Calculations on the reaction O-SiH3* + glycol → O-SiH2(OCH2CH2OH)* + H2 (co-reactant's ligand exchange; following O-H* + SiH3(NiPr2) → O-SiH3* + HNiPr2; the grafted Si is bonded to one O of the surface) on α-cristobalite SiO2(101) with 4.9 single silanols per nm² (1.63 nm² cell) with r2SCAN+rVV10 yield a transition-state ν_imag (lower bound) of 1039 cm^-1. With r2SCAN+rVV10, we obtain for the etch step (*Ge)(*GeH)2GeH + HCl(g) → (*GeH)2GeHCl + *GeH (HCl breaking the Ge-Ge back bond) on Ge(110), with one H on each top Ge atom (1.36 nm² cell) (remark: so low a frequency is only rough) a transition-state imaginary frequency ν‡ (lower limit) of 199 cm^-1. With r2SCAN+rVV10, we obtain for the reaction Sb(CH3)3(g) → Sb(CH3)2* + CH3* (dissociative adsorption) at the two atoms of one dimer (bare Si and bare Si) on otherwise H-terminated Si(001)-(2×1) (periodic cell with a 2.36 nm² cross section) (remark: so low a frequency is only rough) a transition-state ν_imag (lower bound) of 55 cm^-1.